Within DFT (r2SCAN), O3 Ru1 Tl1 (Fd-3m) is found to have a shear modulus of 79 GPa and a Young's modulus of 195 GPa. Within r2SCAN+U, Fe22 Ni7 O40 (P-1) is found to have a shear modulus of 73 GPa and a Young's modulus of 194 GPa. Within r2SCAN+rVV10, Na2 Sn1 Zn1 (P6_3/mmc) is found to have a shear modulus of 24 GPa and a Young's modulus of 56 GPa. Al3 Mn1 N4 (P3m1) was studied in DFT (r2SCAN), where its shear modulus equals 95 GPa and its Young's modulus equals 246 GPa. Within DFT (r2SCAN), Nb2Mn (P42/mnm) is found to have a shear modulus of 82 GPa and a Young's modulus of 207 GPa. Within r2SCAN+rVV10, O5 V2 (P2_1/m) (no spin) is found to have a shear modulus of 29.2 GPa and a Young's modulus of 74.1 GPa. Within r2SCAN+U, O6 Tc2 W1 (P4_2/mnm) is found to have a shear modulus of 87 GPa and a Young's modulus of 234 GPa. Bi2 Mn1 Ti4 (I4/mcm) was studied in DFT (r2SCAN), where its shear modulus equals 54 GPa and its Young's modulus equals 133 GPa. Within r2SCAN+U, Mn1 O3 Sr1 (P6_3/mmc) is found to have a shear modulus of 97 GPa and a Young's modulus of 242 GPa. Within DFT (r2SCAN), Cr3 Nb1 Si3 Ti2 (Amm2) is found to have a shear modulus of 107 GPa and a Young's modulus of 259 GPa. Nb2 Se1 (C2/m) was studied in DFT (r2SCAN), where its shear modulus equals 59 GPa and its Young's modulus equals 154 GPa. Within DFT (r2SCAN), O19 Pr8 Ru4 (P-4) is found to have a shear modulus of 62 GPa and a Young's modulus of 160 GPa. Within r2SCAN+U, Fe4 H2 K2 Mn7 O22 (Cm) is found to have a shear modulus of 77 GPa and a Young's modulus of 197 GPa. N3 Th1 V1 (R3c) was studied in DFT (r2SCAN), where its shear modulus equals 66 GPa and its Young's modulus equals 175 GPa. As measured, O5 P2 (amorphous) has a shear modulus of 12.1 GPa and a Young's modulus of 31.4 GPa. Within r2SCAN+rVV10, O5 P2 (Pnma) is found to have a shear modulus of 30 GPa and a Young's modulus of 75 GPa. B2 Fe5 S1 (I4/mcm) was studied in DFT (r2SCAN), where its shear modulus equals 94 GPa and its Young's modulus equals 238 GPa.